First-principles data

compound & symmetry & system & theory & D(E) averaged from about 0.4 eV below to about 0.4 eV above E_F [states/eV per atom] \\
\hline
Ba2SrInO & No. 123 & neutral missing In atom (v_In), 40-atom cell & HSE06 hybrid DFT & 0.458 \\
LaNi6Ge4 & P-6m2 & - & r2SCAN+SOC & 0.576 \\
TaIrSi & Pnma & Pb substituting for Ir, 1 in 8 & HSE06 hybrid DFT & 0.299 \\
Pt4SSe3Te4 & Pm & neutral Pt-on-Te antisite (site 3 of 4), 24-atom cell & vdW-DF & 0.292 \\